DFT results

| Formula | Space group | Case | Theory | Strain energy [meV per atom] | Average in-plane stress (σxx + σyy)/2 (tensile > 0) [GPa] |
|---|---|---|---|---|---|
| Nb₃MoRu₂ | Cmmm | +0.75% equibiaxial strain in (001) | PET-MAD-S 1.6 (machine-learned potential) | 2.198 | 2.855 |